Simulation summary

With PBEsol, we obtain for orthorhombic TiTa3 (Cmcm) a density of states N(E) averaged over approximately EF ± 0.2 eV of 1.612 states/eV per atom.